Simulation summary

* amorphous In-Ga-Zn oxide (In:Ga:Zn = 4:1:1), In atom (bonded to 5 O; to 6 O without the defect; 2.89 Å from the defect) at an O vacancy holding one H (charge +1; as H on metal; the missing O was bonded to 3 In; nearest metals In at 2.1 Å, In at 2.2 Å, In at 2.9 Å, In at 3.7 Å and In at 3.7 Å): r2SCAN (remark: not checked against measurements; a learned potential made the glass; without the cell's charged background, about 0.2 eV higher per unit of positive charge; with the core hole its sign may differ) initial-state contribution to the In 1s binding energy shift from the average over In atoms in the defect-free film 0.29 eV, ΔE_B(In 1s, initial state) with respect to the same site in the defect-free cell 0.47 eV
* Ge–Si bond cleavage in GeH₂(OH)-SiH₃ (a cluster model of SiGe) by HF together with H₃O⁺ in aqueous solution, 3 further explicit waters, etchant at 1 mol/L, its parts already together, direct path with no adduct: ωB97M-V/SMD//B3LYP-D4 (remark: this method missed its lab check) ΔE_el of the TS relative to the separated reactants, concerted Ge-F formation, Ge-Si breaking and 3 H transfers 110.4 kJ/mol, electronic energy of the post-reaction complex with respect to the separated reactants -75.6 kJ/mol
* gaseous Sn(SiH3)3, name: tris(silyl)tin: binary-encounter-Bethe (BEB) theory on G0W0 levels//ωB97X-D3(BJ) (remark: not checked against measurements) E(σ_max) for electron-impact ionization 54 eV
* amorphous In-Ga-Zn-O (In:Ga:Zn = 2:1:3), O atom (bonded to 1 In and 2 Zn; 2.72 Å from the defect) at an O vacancy (charge +2; the missing O was bonded to 2 Ga and 2 Zn; nearest metals Ga at 1.9 Å, Zn at 2.4 Å, Ga at 2.4 Å, Zn at 2.5 Å and Zn at 3.6 Å): LAK on r2SCAN geometries (remark: such values missed their lab check; a learned potential made the glass; includes a lasting rearrangement of the glass) C_Q(¹⁷O) 4.22 MHz
* amorphous In-Ga-Zn-O (In:Ga:Zn = 1:4:1), O atom (of a hydroxyl; neighbours Ga at 1.86 Å (which has 4 O), Zn at 2.02 Å (5 O); H at 0.969 Å; 0.97 Å from the defect) at interstitial H (charge +1; as a hydroxyl; nearest metals Ga at 2.3 Å, Zn at 2.5 Å, Ga at 2.5 Å, Ga at 2.5 Å and Zn at 2.8 Å), 1 eV broadening, energy scale calibrated to ZnO's measured peak: LAK with a full core hole on r2SCAN geometries (remark: not checked against measurements; a learned potential made the glass) peak absorption cross section at the oxygen K edge (1st peak out of 3) 1.65 Mb, σ_abs at O K-edge peak 2 of 3 0.73 Mb, absolute height of the 3rd of 3 oxygen K-edge absorption peaks 0.65 Mb
* c-Si (Fd-3m) at a substitutional Mn doping level of 7.7×10²⁰ cm⁻³ (atomic fraction 1.56%), periodic array of neutral dopants, at the undoped r2SCAN lattice, site symmetry -43m, no spin-orbit coupling: TASK on r2SCAN geometries (remark: not checked against measurements; its carriers are neither clearly free nor bound; the valence band edge is ill-defined) dopant-induced shift ΔE of the lowest-lying sublevel of the majority-spin valence-band edge -0.396 eV, spectral weight of the lowest level of the split valence band edge (majority spin) 51 %, ΔE on doping, 2nd-lowest split VBM level (majority spin) 0.686 eV, spectral weight of the second-lowest VBM-derived level (majority spin) 46 %
* H-covered Si(111), band of the Ge-H stretch of GeH bonded to three Si (2 modes per cell) at the reacting site before the step H* + H* → H2(g) (at two neighbouring top atoms (Ge-H and Ge-H)), 1.2 nm² cell: rev-vdW-DF2 (remark: not checked against measurements) infrared intensity I_⊥ (per cell, field perpendicular to the surface plane) 46 km/mol
* gas-phase dissociative electron attachment e⁻ + SeH(NEt2) → Se(NEt2)⁻ + H: PBE0-D3(BJ)//ωB97X-D3(BJ) (remark: not checked against measurements) 0 K thermochemical threshold energy 1.21 eV
* Σ3 (112)[11̄0] symmetric tilt grain-boundary diffusion of the substitutional Cl–vacancy pair, vacancy on Rh sites, in CsCl-type RhAl: RPBE (remark: not checked against measurements) E_seg relative to the same defect in bulk RhAl (negative = bound) -1.49 eV
* hexagonal La₂O₃, O vacancy defect neighboring a substitutional F impurity at the O site, charge -1, spin 1, on the O site with 6 La at a mean 2.73 Å and the O site with 4 La at a mean 2.39 Å, about Cs symmetry, nucleus: La with 7 O at 2.36 to 2.78 Å, 5.37 Å from the atom with the most spin, mean of 2 alike: HSE06 (remark: hardly checked against measurements for such a metal; the orbital term is left out, and may be large; the isotropic part lacks core polarization) ¹³⁹La Fermi contact hyperfine coupling -7.44 MHz, lanthanum-139 axial hyperfine parameter b (with A∥ = a + 2b) 0.62 MHz
* Mn at the coincidence interface of Ir(111) with Ta-terminated WC-type TaN(0001), one solute atom per 1.02 nm², matched at 16:13 surface cells, rotated by 13.9°, TaN strained by 2.7% and 2.7%: r2SCAN (remark: this method missed its lab check; an idealized interface, with no sites tried inside the TaN; the host has moments that may be an artifact; the conductor would break within itself first) solute-induced change in the work of separation per solute atom in the Rice-Wang model, solute on the Ir side after fracture (negative = embrittling) -0.20 eV, areal change in interface separation energy caused by the solute, solute left on the Ir surface -0.03 J m⁻²
* baddeleyite-type HfO₂, substitutional La impurity at the Hf site neighboring a substitutional La impurity at the Hf site, charge -1, spin 1/2, about C1 symmetry, nucleus: La with 7 O at 2.20 to 2.54 Å, part of the defect, 2.54 Å from the atom with the most spin: PBEsol on HSE06 geometries (remark: this charge is never the stable one; the isotropic part lacks core polarization) ¹³⁹La Fermi contact hyperfine coupling 20.2 MHz, lanthanum-139 axial hyperfine parameter b (with A∥ = a + 2b) 17.8 MHz
* amorphous In-Ga-Zn-O (In:Ga:Zn = 2:3:1), H atom (neighbours In at 1.97 Å (which has 3 O), In at 2.07 Å (5 O); nearest O at 2.40 and 2.69 Å) at an O vacancy with one H 2.3 Å away (charge 0; as H on metal; the missing O was bonded to 2 In and 1 Ga; the metals nearest to the vacant site are Ga at 1.7 Å, In at 1.8 Å, In at 2.5 Å, Ga at 2.9 Å and Zn at 3.1 Å): HSE06 on r2SCAN geometries (remark: not checked against measurements; a learned potential made the glass; this form is never the stable one in HSE06) ¹H a_iso 343 MHz, smallest-magnitude eigenvalue of the ¹H hyperfine matrix 338 MHz, ¹H hyperfine coupling tensor principal component (intermediate in magnitude) 340 MHz, ¹H hyperfine interaction along the principal axis of strongest coupling 351 MHz
* amorphous In-Ga-Zn oxide (In:Ga:Zn = 1:3:6), H atom (neighbours Zn at 1.65 Å (which has 3 O), Zn at 1.68 Å (3 O); nearest O at 2.76 and 2.85 Å) at an O vacancy holding one H (charge +1; as H on metal; the missing O was bonded to 1 In, 1 Ga and 2 Zn; nearest metals Zn at 1.9 Å, Zn at 2.0 Å, Ga at 2.4 Å, In at 2.4 Å and Zn at 2.9 Å): LAK on r2SCAN geometries (remark: such values missed their lab check, which had only other elements; a learned potential made the glass) ²H C_Q 0.088 MHz, η_Q 0.09
* amorphous indium-zinc oxide (1:2 In:Zn), O atom (of a hydroxyl; neighbours Zn at 2.05 Å (which has 4 O), Zn at 2.12 Å (4 O), In at 2.25 Å (6 O); H at 0.971 Å; 0.97 Å from the defect) at interstitial H (charge +1; as a hydroxyl; nearest metals Zn at 2.4 Å, Zn at 2.5 Å, In at 2.7 Å, In at 2.7 Å and Zn at 3.0 Å): LAK ΔSCF on r2SCAN geometries (remark: a learned potential made the glass; without the cell's charged background, about 0.2 eV higher per unit of positive charge) ΔBE(O 1s) relative to the O mean in the defect-free film 2.24 eV
* hydroxylated anatase TiO₂(001), with 4.7 terminal OH per nm², band of the O-H stretch of weakly hydrogen-bonded OH bonded to Ti (2 modes per cell), 1.3 nm² cell: PBEsol (remark: such values missed their lab check in r2SCAN+rVV10; the real surface's full reconstruction is left out) intensity-weighted mean harmonic frequency 3273 cm⁻¹